Calculated properties

| compound | space group | theory | bulk modulus [GPa] |
|---|---|---|---|
| Rb3NbO4 | I-42m | r²SCAN | 32 |